Calculated properties

crystal	symmetry	case	method	remark	result
adsorbed SiCl3 on the Ni-terminated δ-phase Ni2Si(100) slab (lattice parameters b < a < c) with a preadsorbed O coverage of 7.6 nm⁻²	-	supercell area of 1.05 nm²	RPBE//rev-vdW-DF2	the same calculation in rev-vdW-DF2 missed its lab check on clean surfaces; the surface itself rearranges; the layer rearranges into a higher form than its reference, and a lower one may exist; the layer has a lower arrangement that the search missed; may include a further rebuilding of the surface	ΔE_form with HCl, SiH4 and H2 gases as the energy reference -2.24 eV; change in adsorption energy relative to the clean surface (positive = weaker binding) 0.56 eV
α-cristobalite SiO2(101) terminated by 4.9 non-geminal single silanol groups per nm²	-	reaction O-H* + CrCp2 → O-Cr(C5H5)* + CpH (first ligand exchange), 1.63 nm² supercell	r2SCAN+rVV10	not checked against measurements	adsorption energy before reaction (negative if bound) -0.75 eV; E(separated products) − E(separated reactants) 0.76 eV; reaction energy from separated reactants to separated products, best site found 0.05 eV; E(adsorbed products) − E(separated reactants), before desorption -0.54 eV; desorption energy of the gaseous product 1.30 eV
AlH3(N(CH3)3) adsorbed on Al-terminated RuAl(100) precovered with 5.6 Cl per nm²	-	supercell area of 1.07 nm²	rev-vdW-DF2	the search may have missed a lower arrangement of the layer	Bader charge on the adsorbate (net) -0.20 e; adsorption-induced work function shift Δφ -1.60 eV; highest harmonic wavenumber of the adsorbate 3066 1/cm
layered hexagonal AlN co-doped with 16.7 cat% Mg and 16.7 cat% Si, held flat	-	0% biaxial strain relative to the wurtzite phase's (0001) plane, one Al32Mg8Si8N48 SQS cell	HSE06 on r2SCAN+rVV10 geometries	not checked against measurements	energy relative to the wz film 432.4 meV per formula unit
oxygen-vacancy–nitrogen complex near the interface of Al2O3-capped Al0.25Ga0.75N(0001)	-	depth 0.8 Å in a-Al2O3 from interface 1 with the Ga face (0001) of Al0.25Ga0.75N	r2SCAN	one site in one model; the glass itself may hold the carrier; the same calculation in HSE06 missed its lab check	+2/+1 CTL relative to the Al0.25Ga0.75N VBM 0.04 eV; +1/0 CTL relative to the Al0.25Ga0.75N VBM 0.61 eV
slab of hexagonal wurtzite Al0.75Y0.25N(0001) in contact on both sides with the (0001) surface of short-circuited zirconium electrodes	-	8-cation-layer film, minority cations ordered in zigzag chains, hcp-Zr electrodes strained to the film lattice, monodomain	PBEsol on r2SCAN+rVV10 geometries	the same calculation in r2SCAN+rVV10 missed its lab check; an interface reacted; a band edge is near the Fermi level in r2SCAN+rVV10, so carriers may spill into the film; includes any change in the interface's bonding	switching-induced shift of the electron injection barrier (P away from minus toward the electrode) -1.11 eV
AlCpI2 adsorbed on Al-terminated NiAl(100)	-	-	RPBE//rev-vdW-DF2	the same calculation in rev-vdW-DF2 missed its lab check on binding energies; an adsorbate's ring lies on the surface, and has nearly left its metal	harmonic free energy of adsorption at 10 Pa and 200 °C -0.31 eV; harmonic free energy of adsorption at 10 Pa and 300 °C 0.01 eV; harmonic free energy of adsorption at 10 Pa and 400 °C 0.33 eV
a shorted capacitor of tetragonal (P4mm) PbZr0.5Ti0.5O3 (001) between Pd(001) electrodes	-	16 cation planes thick, ending in (Zr,Ti)O2 below and PbO above, ordered alloy, fcc Pd strained to fit the film, single domain, at the top electrode	PBEsol with a finer k-mesh on r2SCAN+rVV10 geometries	the same calculation in r2SCAN+rVV10 missed its lab check; sensitive to the k-mesh; sensitive to spin; an interface reacted; includes any change in the interface's bonding	switching-induced shift of the electron injection barrier (P away from minus toward the electrode) -0.19 eV
non-crystalline In-Zn oxide of metal composition In:Zn = 2:1	-	In atom (bonded to 6 O; to 5 O without the defect; 2.61 Å from the defect) at interstitial H (charge -1; as a hydroxyl; nearest metals In at 2.6 Å, In at 2.8 Å, In at 2.8 Å, In at 2.8 Å and In at 3.2 Å)	HSE06 on r2SCAN geometries	such values missed their lab check, which had only other elements; a learned potential made the glass; it may ionize in a larger cell; metals trap two of the electrons, and in HSE06 such forms are almost never as stable as charge +1; includes a lasting rearrangement of the glass	¹¹⁵In quadrupolar coupling constant C_Q 273 MHz
MoTe2 (2H polytype, P63/mmc) containing 5.4×10²⁰ Os atoms per cm³ on 4.17% of its Mo lattice sites	-	bulk layered material, dopants in the neutral charge state, periodically repeated, pristine-host r2SCAN+rVV10 cell, C2v (mm2) point symmetry at the dopant site, without SOC	HSE06 on r2SCAN+rVV10 geometries	not checked against measurements; one dopant per cell can't show mixed charge states	number of free charge carriers in the host bands per impurity atom 0.00
rhodium (100) surface, bare before adsorption, with 0.9 × 10¹⁴ Br atoms/cm² adsorbed	-	reaction 1/2 Br2(g) → Br(surface), 1.15 nm² supercell	rev-vdW-DF2//r2SCAN+rVV10	r2SCAN+rVV10 missed its lab check	cumulative average reaction energy up to this coverage, starting from zero -2.46 eV
β-Si3N4(0001) with a mixed termination of 6.0 NH and 6.0 Cl per nm²	-	etch step (*N)2(*NH)SiCl + HF(g) + HF(g) → (*N)2SiClF + *NH2 + HF(g) (HF breaking the Si-N back bond (to *NH), with a second HF as the proton's relay), cell area 1.50 nm²	r2SCAN+rVV10	one edge is a state of the slab's back; the path runs on past a lower adduct	E_HOMO − E_vac of the slab (after the step, any gaseous product desorbed) -6.56 eV; vacuum-aligned lowest unoccupied level of the product slab, free of gaseous products -1.97 eV
gaseous ScCl2(OiPr)	-	name: dichloro(isopropoxo)scandium	binary-encounter-Bethe (BEB) theory on G0W0 levels//ωB97X-D3(BJ)	not checked against measurements	Maxwell-averaged electron ionisation rate coefficient ⟨σv⟩ at T_e = 2 eV 3.7e-16 m³/s; Maxwell-averaged electron ionisation rate coefficient ⟨σv⟩ at T_e = 3 eV 3.6e-15 m³/s; Maxwell-averaged electron ionisation rate coefficient ⟨σv⟩ at T_e = 5 eV 2.6e-14 m³/s; Maxwell-averaged electron ionisation rate coefficient ⟨σv⟩ at T_e = 10 eV 1.4e-13 m³/s
InP	F-43m	Ti on In's site at the P core of the 90° Shockley partial, Burgers vector 1/6⟨112⟩, line along ⟨110⟩, glide plane (111), core structure: glide set, with the double-period reconstruction, one defect per 16.7 Å of line	r2SCAN	this method missed its lab check in Si	E_b to the dislocation (E_b > 0 attractive), E_F − E_VBM = 0.49 eV 0.15 eV; E_b to the dislocation (E_b > 0 attractive), E_F − E_VBM = 1.03 eV 0.46 eV
surface reaction CH3CH2OH* → CH3CHOH* + H* over Ru(0001) in the presence of 2.5 adsorbed acac groups per nm²	-	1.59 nm² cell, acac: acetylacetonate	RPBE//rev-vdW-DF2	the reactant is unbound in this method, so this means little	activation energy (E_a) relative to the adsorbed reactant state 0.81 eV
AlN	P63mc	ordered alloy with O on 1 of 8 N sites, wurtzite structure, neutral Al8N7O cell of symmetry P1	r2SCAN	a metastable form, as the cell has a lower one with no load	average cell edge a reduced to the host unit cell 3.104 angstrom; average lattice constant ⟨c⟩ in terms of the host cell 5.051 angstrom; average lattice angle α of the host cell 89.12 deg; mean lattice angle β of the host cell 90.89 deg; average angle γ of the host's unit cell 120.22 deg; atomic magnetic moment of oxygen 0.10 Bohr magnetons
hydroxylated α-Al2O3(0001), with 15.3 bridging OH per nm²	-	reaction O-Zr(NEtMe)3* + H2O → O-Zr(NEtMe)2(OH)* + HNEtMe (co-reactant's ligand exchange; following O-H* + Zr(NEtMe)4 → O-Zr(NEtMe)3* + HNEtMe; the grafted Zr is bonded to one O and two OH of the surface), 1.37 nm² cell	r2SCAN+rVV10	-	theoretical E_gap (thin slab, incl. surface states, before reaction) 3.72 eV; theoretical thin-slab band gap including surface states after the reaction and removal of any gaseous product 3.66 eV
adsorbate-free MgO(100)	-	etch step PF3(g) → F (on 2 Mg) + PF2 (on 2 Mg and 1 O), with the surface's Mg-O parted (PF3 breaking its P-F bond), cell area 1.41 nm²	r2SCAN+rVV10	not checked against measurements; the path starts from an adduct; the saddle covers only a later part of the step; the saddle may be that of another motion	reaction barrier relative to the initial structure of the pathway 1.10 eV; transition-state energy minus the sum of the isolated reactant energies -0.31 eV
amorphous oxide with a metal composition of In:Ga:Zn = 1:3:6	-	Ga atom (bonded to 4 O; 3.76 Å from the defect) at an O vacancy holding one H (charge -1; as H on metal; the missing O was bonded to 1 Ga and 3 Zn; nearest metals Zn at 1.5 Å, Ga at 1.7 Å, Zn at 2.0 Å, Zn at 2.3 Å and Ga at 3.5 Å)	LAK on r2SCAN geometries	such values missed their lab check; a learned potential made the glass; metals trap two of the electrons, and in HSE06 such forms are almost never as stable as charge +1	⁷¹Ga quadrupolar coupling constant C_Q 19.6 MHz
CH3 adsorbed on Mo(110) precovered with 1.1 PhMe per nm²	-	1.75 nm² cell	r2SCAN+rVV10//rev-vdW-DF2	the same calculation in rev-vdW-DF2 missed its lab check on clean surfaces	E_ads (negative if bound) -2.62 eV
4H-carborundum	P63mc	germanium incorporated on the silicon sublattice next to vanadium incorporated on the silicon sublattice, 4H polytype, charge 0, spin 1/2, on the hexagonal site of Si and the quasi-cubic site of Si, about Cs symmetry, nucleus: V with 4 C at 1.95 to 1.98 Å, part of the defect and with the most spin	HSE06	transition-metal guests' couplings missed their lab check; the orbital term is left out, and may be large	⁵¹V HFC tensor eigenvalue with the smallest absolute value 29.7 MHz; second-strongest principal component of the vanadium-51 hyperfine coupling 32.5 MHz; principal ⁵¹V hyperfine coupling constant of largest magnitude -252 MHz; isotropic hyperfine coupling of vanadium-51 due to core polarisation -251 MHz
zircon-type ZrSiO4	-	fluorine incorporated on the oxygen sublattice next to the oxygen vacancy, charge 0, spin 1/2, about Cs symmetry, nucleus: Zr with 7 O at 2.08 to 2.29 Å and 1 F at 2.09 Å, 4.37 Å from the atom with the most spin	DD-PBE0 on HSE06 geometries	hardly checked against measurements for such a metal; this charge is never the stable one; the orbital term is left out, and may be large; the isotropic part lacks core polarization	⁹¹Zr anisotropic hyperfine coupling constant b (A∥ = a + 2b) -1.16 MHz
non-crystalline In-Zn oxide of metal composition In:Zn = 1:2	-	O atom (bonded to 3 In and 1 Zn; 3.85 Å from the defect) at an O vacancy holding two H (charge +2; as one H on metal and a hydroxyl; the missing O was bonded to 1 In and 3 Zn; nearest metals Zn at 1.7 Å, In at 1.9 Å, Zn at 2.2 Å, Zn at 2.7 Å and In at 3.3 Å)	LAK on r2SCAN geometries	such values missed their lab check; a learned potential made the glass	oxygen-17 quadrupolar coupling C_Q 1.28 MHz
bare (0001)-oriented titanium surface	-	C atom (in C6H12NSi2; bonded to H and Si, and to 3 Ti of the surface; one of 3 alike) of reacted SiMe3(NHSiMe3) (split into C6H12NSi2 (on Ti) and 7 × H (on Ti)), coverage 0.84 × 10¹⁴ cm⁻²	RPBE ΔSCF on r2SCAN+rVV10 geometries	its lab check passed, but had no case like this; other products may be lower	C 1s core-level binding energy relative to E_F (calibrated against one experimental peak) 282.38 eV
columbium	Im-3m	Rh impurity	r2SCAN	this method missed its lab check on differences between solutes	equilibrium E_a for diffusion via vacancies, from the ground-state site 4.17 eV
the reaction Ir(CH2CHCHCH2)(Cp)* → Ir(CH2CHCHCH2)* + (Cp)* on Ir(211) precovered with 7.7 CO per nm²	-	1.82 nm² cell	harmonic transition-state theory on RPBE//rev-vdW-DF2	the barrier may be too high, as the path starts above the reactants' lowest state; DFT didn't follow the whole path; may be too fast, as any rise to the separated fragments isn't counted; the reactant is unbound in this method, so this means little	log10 k_f(200 °C) in s⁻¹ -18.2; log10 k_f(300 °C) in s⁻¹ -12.8; log10 k_f(400 °C) in s⁻¹ -9.1
SiICH3(ads) → CH3(ads) + SiI(ads) on C54-TiSi2(131), Si/Ti-terminated, Miller indices referred to axes a < b < c	-	-	harmonic transition-state theory on r2SCAN+rVV10//rev-vdW-DF2	the same calculation in rev-vdW-DF2 missed its lab check on barriers	log10 k_f(200 °C) in s⁻¹ -2.6; log10 k_f(300 °C) in s⁻¹ 0.1; log10 k_f(400 °C) in s⁻¹ 1.9; common logarithm of the rate constant of the back reaction in s⁻¹ per site, at 300 °C and unit coverages -3.2
single Pd_Si defect 4.4 Å beneath the Si-terminated t-WSi2(112) surface	-	-	r2SCAN+rVV10 on rescaled rev-vdW-DF2 geometries	the same calculation in rev-vdW-DF2 missed its lab check on pure metals	substitution energy E_sub (Pd on the Si site, elemental solid reference states) 2.20 eV
cubic SrTiO3 (Pm-3m) with La on 12.5% of the Sr sites (2.1×10²¹ cm⁻³)	-	periodic array of neutral dopants, at the undoped r2SCAN lattice, site symmetry m-3m	r2SCAN	not checked against measurements; forms that distort the whole host were lower	mean radius R_1 of the first coordination shell of La 2.718 angstrom; La off-center displacement 0.00 angstrom; average nearest-neighbor distance of the replaced atom in the undoped crystal 2.762 angstrom
amorphous oxide with a metal composition of In:Ga:Zn = 3:2:1	-	O atom (bonded to 3 In and 1 Ga; 3.96 Å from the defect) at an O vacancy holding one H (charge -1; as H on metal; the missing O was bonded to 3 In; nearest metals In at 1.9 Å, In at 2.0 Å, In at 2.4 Å, In at 3.0 Å and Ga at 3.5 Å)	r2SCAN	not checked against measurements; a learned potential made the glass; metals trap two of the electrons, and in HSE06 such forms are almost never as stable as charge +1; without the cell's charged background, about 0.2 eV higher per unit of positive charge; with the core hole its sign may differ	O 1s BE shift (initial state only) vs. mean O BE of the defect-free film -0.09 eV; initial-state oxygen 1s core-electron binding energy minus that of the same atom without the defect 0.02 eV
five-coordinate site of GaF3(01-12)	-	reaction Ga* + 3 F* + 2 PEt3(g) → Ga vacancy + GaF3(PEt3)2(g) at a top Ga atom (originally bonded to 5 F), 2.01 nm² supercell	ωB97M-V//r2SCAN+rVV10	not checked against measurements	total reaction energy per atom removed 1.97 eV
hafnium zirconate	Pc	platinum incorporated on the hafnium sublattice, polar orthorhombic phase, Hf and Zr in alternate (001) planes, charge -1, spin 1/2, about C1 symmetry, nucleus: O with 1 Pt at 2.07 Å, 1 Hf at 2.17 Å and 2 Zr at 2.18 to 2.27 Å, 2.07 Å from the atom with the most spin	PBEsol on HSE06 geometries	-	a_iso(¹⁷O) -11.6 MHz; anisotropic part b of the ¹⁷O hyperfine interaction (A∥ = a_iso + 2b) -3.26 MHz; ¹⁷O nuclear quadrupole coupling e²Qq/h -4.12 MHz; Voronoi atomic spin population ρ 0.016 electrons